We ran HSE on a-InGaZnO4 with interstitial H (mean over 4 sites with 2 In around the hydroxyl's O, Fermi level at the conduction band minimum, against ½H2) (remark: a learned potential made the glass; not checked against measurements) and found that its formation energy (charge +1) is -0.89 eV. When V_O near the orthorhombic HfO2(100)/amorphous SiO2 interface (0.4 Å deep on the o-HfO2 side of interface 2, site bound to 2 Hf) is calculated with r²SCAN (remark: one site in one model; a metastable level in HSE06; the same calculation in HSE06 missed its lab check), the transition level above valence band of orthorhombic HfO2 (+2/+1) is 3.85 eV, the transition level above valence band of orthorhombic HfO2 (+1/0) is 3.83 eV, the transition level above valence band of orthorhombic HfO2 (0/-1) is 4.55 eV and the transition level above valence band of orthorhombic HfO2 (-1/-2) is 4.36 eV. When bromine trapped by the titanium vacancy in tetragonal titanium nitride Ti2N (No. 136) (Br coordinated by 4 N and 5 Ti, vacancy formation energy included, Br referenced to Br2 gas and removed Ti to elemental Ti) is calculated with PBEsol on rescaled r²SCAN geometries (remark: not checked against measurements), the solution energy (without zero-point energy) is 4.07 eV and the solution energy (with zero-point energy from r2SCAN) is 4.09 eV. We ran HSE06 (relaxed in HSE06) on H interstitial in an amorphous In-Si mixed oxide (In:Si = 14:1 by moles of metal) (152-atom supercell, sample 6) (remark: a learned potential made the glass; not checked against measurements; the RPA puts such levels lower in energy; the trap may ionise in a larger cell) and found that its transition level below conduction band (+1/-1, between each charge's most stable site) is -1.00 eV. We ran r²SCAN+rVV10 on a shorted capacitor of wurtzite Zn0.67Mg0.33O (0001) between Mo-ended MoN(0001) electrodes (8 cation planes thick, ordered alloy with zigzag chains of the rarer cation, NiAs-type MoN strained to fit the film, single domain, at the interface that the polarization points away from) (remark: not checked against measurements; an interface reacted) and found that its distance from the film's outermost cations to the electrode's first plane is 2.57 Å, its buckling of the electrode's first plane is 0.18 Å, its Bader charge of the nearer half of the electrode is 6.29 e/nm², its mean Bader charge of the film's outermost O is -1.26 e and its greatest height of the film's O beyond its outermost cations is 1.29 Å. When the recoil ejection of Br from the surface of initially bare Ge(100), with buckled dimers (p(2×2)), then modified (added Br: 6.3 per nm²) (kick along the outward normal to the Br atom, which has 1 Br-Ge bond to the surface and is outermost, 1.28 nm² cell at 0 K) is calculated with PBEsol on r²SCAN geometries (remark: the same calculation in r2SCAN missed its lab check on differences between elements' cohesive energies), the frozen-atom removal energy (to take neutral Br far away with every atom frozen) is 3.33 eV. When the reaction O-SbBr2* + H2O → O-SbBr(OH)* + HBr (co-reactant's ligand exchange; following O-H* + SbBr3 → O-SbBr2* + HBr; the grafted Sb is bonded to one O of the surface) on α-cristobalite SiO2(101) with 4.9 Q3 silanols (single Si-OH) per nm² (surface supercell of 1.63 nm²) is calculated with ωB97M-V//r²SCAN+rVV10 with a CCSD(T) cluster correction (remark: r2SCAN+rVV10 missed its lab check on barriers; a barrierless path may exist; a lower path may exist), the activation barrier (from the adsorbed state) is 1.03 eV, the transition-state energy (relative to the separated reactants) is 0.37 eV, the reverse barrier (from the adsorbed products) is 0.11 eV and the overall barrier (largest rise from any state to a later one, desorption included) is 1.18 eV. When C on O's site near the interface of amorphous HfO2 on amorphous In3GaZn2O8 (0.5 Å into the amorphous In3GaZn2O8 from interface 1) is calculated with TASK (remark: one site in one model; one charge is only metastable; the glass itself may hold the carrier; includes a wider rearrangement of the stack; the same calculation in HSE06 missed its lab check), the transition level above valence band of amorphous In3GaZn2O8 (+2/+1) is 2.57 eV. We ran HSE on Se_N at a two-Si-backed N dangling-bond site near the Si2N2O/Si(001) interface (at a depth of 0.4 Å in amorphous Si2N2O from interface 1) (remark: one site in one model) and found that its net spin moment (charge state +2) is 0.00 μB, its length of the Se atom's shortest bond, to Si (charge state +2) is 2.281 Å and its intrinsic atomic orbital (IAO) charge of the Se atom (charge state +2) is -0.05 e. When a Cl atom (bonded to Ga of the surface) of reacted Cl2 (split into Cl (on As) and Cl (on Ga)) on bare GaAs(110) (coverage 0.74 per nm²) is calculated with HSE06 ΔSCF on r²SCAN+rVV10 geometries (remark: not checked against measurements; other products may be lower), the core-level Cl 2p3/2 binding-energy shift (relative to Cl bonded to Cl in gaseous Cl2) is -5.06 eV. We ran r²SCAN on an O atom (bonded to 2 In and 1 Zn; 3.63 Å from the defect) at an O vacancy holding one H (charge +1; as H on metal; the missing O was bonded to 3 In; nearest metals In at 2.0 Å, In at 2.3 Å, In at 2.3 Å, Zn at 3.0 Å and In at 3.4 Å) in amorphous In-Zn oxide (In:Zn = 5:1) (remark: such values missed their lab check; a learned potential made the glass) and found that its quadrupole coupling C_Q of ¹⁷O is 3.33 MHz and its field-gradient asymmetry η is 0.43. When gaseous Sn(hmds)2 (name: bis(bis(trimethylsilyl)amido)tin) is calculated with G0W0@ωB97X-D3(BJ)//ωB97X-D3(BJ), the binding energy of occupied level 1 (counted from the highest, with levels of like energy grouped) is 8.1 eV. When Li migration by the vacancy mechanism in zinc-blende ZnS (F-43m) (path: the lowest for long-range travel, on Zn's site, paired with a vacancy of Zn, charge -3) is calculated with GGA-PBEsol (remark: the pair may not be bound; not checked against measurements), the lowest principal value of the saddle's elastic dipole less the ground state's orientation average (positive if it expands the crystal) is -3.8 eV, the middle principal value of the saddle's elastic dipole less the ground state's orientation average (positive if it expands the crystal) is -1.0 eV and the highest principal value of the saddle's elastic dipole less the ground state's orientation average (positive if it expands the crystal) is 2.5 eV. We ran r²SCAN+rVV10 on a C atom (in CH3O3S; bonded to 3 H and S) of the adsorbed product of the step OH* + MeSO3H → O3SMe* + H2O on hydroxylated bixbyite Y2O3(111), with 3.1 bridging OH per nm² (coverage 0.52 per nm²) (remark: the product may have lower forms) and found that its bond length C-H is 1.09 Å, its bond length C-S is 1.76 Å and its height above the adsorbate-free surface's top heavy atom is 3.0 Å. We ran optB88-vdW//rev-vdW-DF2 on the reaction Ir(acac)(CO)2(g) + 3/2 N2H4(g) → Ir(s) + 3 HCN(g) + 4 CO(g) + 5 H2(g) (acac: acetylacetonate) (remark: this method missed its lab check, putting depositions too far uphill) and found that its electronic reaction energy is 7.68 eV, its reaction free energy with each gas at 1 bar (200 °C) is -0.24 eV, its reaction free energy with each gas at 1 bar (300 °C) is -1.57 eV and its reaction free energy with each gas at 1 bar (400 °C) is -2.91 eV. When an O atom (bonded to 4 In; 3.33 Å from the defect) at an O vacancy holding two H (charge +2; as one H on metal and a hydroxyl; the missing O was bonded to 3 In and 1 Ga; nearest metals Ga at 1.8 Å, In at 2.2 Å, In at 2.5 Å, In at 2.8 Å and In at 3.6 Å) in non-crystalline In–Ga–Zn oxide with [In]:[Ga]:[Zn] = 10:1:1 is calculated with r²SCAN (remark: such values missed their lab check; a learned potential made the glass; includes a lasting rearrangement of the glass; the sign means little, as η is near 1), the quadrupole coupling C_Q of ¹⁷O is 1.49 MHz and the field-gradient asymmetry η is 0.98. When the reaction ZrBr4(g) + 13/3 [Al(CH3)2Cl]2(g) → ZrAl3(s) + 13/3 Al(CH3)Cl2(g) + 4/3 AlBr3(g) + 13 CH3(g) is calculated with rev-vdW-DF2 (remark: this method missed its lab check, putting depositions too far uphill), the electronic reaction energy is 29.21 eV, the reaction free energy with each gas at 1 bar (200 °C) is 18.44 eV, the reaction free energy with each gas at 1 bar (300 °C) is 16.50 eV and the reaction free energy with each gas at 1 bar (400 °C) is 14.58 eV. When interstitial N next to interstitial N in wurtzite AlN (P63mc) (charge -1, spin 1/2, about C1 symmetry, nucleus: Al with 4 N at 1.82 to 1.90 Å, 4.18 Å from the atom with the most spin) is calculated with DD-PBE0 on HSE06 geometries (remark: the isotropic part lacks core polarization), the isotropic ²⁷Al hyperfine coupling a is 6.91 MHz and the axial ²⁷Al hyperfine coupling b (A∥ = a + 2b) is 1.65 MHz. We ran PBEsol on HSE06 geometries on the complex formed by Cl on the O site and Hf on the Zr site in monoclinic ZrO2 (0 charge state, spin-1/2, at the O site with 3 Zr neighbors at an average distance of 2.09 Å, near-C1 symmetry) and found that its net spin on all the Cl atoms is 0.01 electrons, its net spin on all the Hf atoms is 0.00 electrons, its net spin on all the O atoms is 0.30 electrons and its net spin on all the Zr atoms is 0.69 electrons. We ran RPBE//rev-vdW-DF2 on the reaction Ti(N(CH3)2)2Cl2* + H* → Ti(N(CH3)2)Cl2* + HN(CH3)2* on Si/Ti-terminated Ti5Si3(0001) (remark: this method puts whole depositions too far uphill; the program warned about an electronic state) and found that its reaction energy (each species adsorbed separately) is 0.27 eV. We ran r²SCAN+rVV10 on SiH(NMe2)3 adsorbed on aminated monoclinic HfO2(001), with 3.8 bridging NH2 and 3.8 bridging OH per nm² (undissociated, 0.95 molecules/nm²) (remark: the surface is metastable, as it has a lower form) and found that its deformation energy of the surface is 0.04 eV, its deformation energy of the adsorbate is 0.04 eV, its interaction energy of the deformed adsorbate and surface is -0.96 eV and its nonlocal dispersion term of the adsorption energy is -0.63 eV. We ran optB86b-vdW on r²SCAN geometries on vacancy-mediated Mg diffusion in cubic hafnium nitride HfN (No. 225) (substituting for Hf, as a complex with a vacant Hf site) (remark: not checked against measurements) and found that its solute-vacancy binding energy (positive if they attract) is 0.03 eV. When a 5-atom Bi cluster on bare CoSi2(111), ending in a Si-Co-Si trilayer (lowest form found, unreacted with the surface) is calculated with RPBE (remark: the same calculation in r2SCAN+rVV10 missed its lab check; a larger cell may hold a lower, longer shape), the binding energy per atom against isolated adatoms (positive if bound) is -0.45 eV, the energy to detach one atom as an isolated adatom is -1.00 eV, the binding energy per atom against free atoms (positive if bound) is 2.67 eV and the energy to split into adsorbed clusters of 3 and 2 atoms is -0.96 eV. We ran r²SCAN on an unsupported 0.87-nm-thick nanosheet with (111) faces, made of orthorhombic titanium silicide TiSi2 (No. 70) (cell setting a shortest and c longest, 14 layers thick, Si termination top and bottom with the cut 0.28 Å above the next Si layer, ordered adsorbed Cl at 4.4 nm⁻² on the top side only, 300 K, current flowing along [1-10], decomposed by projecting onto atomic spheres) and found that its share of the ballistic conductance (layer 12 from the top, Si) is 2.7 %, its share of the ballistic conductance (layer 13 from the top, Si) is 3.3 % and its share of the ballistic conductance (layer 14 from the top, Si) is 3.1 %. When a Zn atom (bonded to 4 O and 1 H; to 4 O without the defect; 1.68 Å from the defect) at an O vacancy holding two H (charge 0; as two H on metals; the missing O was bonded to 4 Zn; nearest metals Zn at 1.9 Å, Zn at 1.9 Å, Zn at 2.3 Å, Zn at 2.4 Å and Zn at 3.1 Å) in amorphous InZnO_x (In/Zn = 1/5) is calculated with HSE06 on r²SCAN geometries (remark: such values missed their lab check; a learned potential made the glass), the quadrupole coupling C_Q of ⁶⁷Zn is 30.0 MHz. We ran r²SCAN on interstitial H near the interface of amorphous HfO2 on amorphous Al2O3 (2.7 Å into the amorphous HfO2 from interface 1, bonded to 1 O at charge +1, bonded to 2 Hf at charge -1, Fermi level at the VBM of amorphous HfO2, against H2 molecules) (remark: one site in one model; includes a wider rearrangement of the stack; its depth differs with its charge; not checked against measurements) and found that its formation energy (charge +1) is -2.37 eV. When Pt on the Ga site in wurtzite GaN (No. 186) (charge state -1, 2 unpaired electrons) is calculated with GGA-PBEsol (remark: its small supercell probably lowers the symmetry), the distance from Pt to N (the nearest N) is 2.05 Å, the stretching force constant between Pt and N (the nearest N) is 8.0 eV/Å², the distance from Pt to N (the 2nd to 4th nearest N) is 2.18 Å and the stretching force constant between Pt and N (the 2nd to 4th nearest N) is 5.2 eV/Å². When a surface O atom (bonded to H and Zn, and to Cl of the adsorbate; 0.6 Å above the adsorbate-free surface's top heavy atom) beside intact adsorbed Cl2 on hydroxyl-covered wurtzite-type ZnO(0001) bearing 5.6 bridge-bonded OH groups per square nanometer (surface coverage 0.92 nm⁻²) is calculated with HSE06 ΔSCF on r²SCAN+rVV10 geometries (remark: its lab check passed, but had no case like this; the slab has an unscreened polarization field; partly dissociated, with a bond stretched by over 18%; the slab's own field lowers the top's lines by roughly 0.2 eV against the substrate's; at best metastable, as a reacted form is lower; a bond of the surface opens; less sure, as electrons probably drifted into a level that the hole pulls down), the core-level O 1s binding energy (from the vacuum level of the adsorbate-free surface, calibrated to one measured line) is 535.61 eV and the core-level O 1s binding-energy shift (relative to the substrate's own line) is 2.50 eV. When the mean spectrum of 8 random O atoms in non-crystalline In–Ga–Zn oxide with [In]:[Ga]:[Zn] = 3:1:2 (quenched structure 7, no defects, broadening of 1 eV, energy axis shifted so the ZnO peak matches experiment) is calculated with r²SCAN with a full core hole (remark: such values missed their lab check; a learned potential made the glass), the onset of the O K-edge absorption (where the cross-section reaches 0.25 Mb) is 531.63 eV, the centroid of the O K-edge absorption (over 528 to 548 eV) is 538.41 eV, the peak energy of the O K-edge absorption (1st of 2 peaks) is 533.6 eV and the peak energy of the O K-edge absorption (2nd of 2 peaks) is 537.9 eV. When transition state 1 in the aqueous-phase Al–O scission of the Al2O3 model cluster Al(OH)2(H2O)-OAl(OH)2(H2O) by H3PO4 (3 further explicit waters, etchant at 1 mol/L, a path on which the metal first binds the new group; at this point: Al-O forms) is calculated with ωB97M-V/SMD//B3LYP-D4, the Al-O Wiberg bond order (forming bond) is 0.19. We ran HSE06 ΔSCF on r²SCAN geometries on Ti on the Zn site in zinc blende ZnSe (charge +2, atom: Se with 1 Ti at 2.42 Å and 3 Zn at 2.57 to 2.58 Å, 2.4 Å from the defect) (remark: such values missed their lab check, which had only other elements) and found that its core-level Se 3d binding-energy shift (relative to the perfect crystal) is 1.05 eV. We ran RPBE//rev-vdW-DF2 on the reaction MoI* + H* → Mo* + HI* on Mo/Si-terminated tetragonal MoSi2(110) (remark: no saddle, and the path may rise further) and found that its energy of the proposed path's top above the separately adsorbed reactants is 1.73 eV.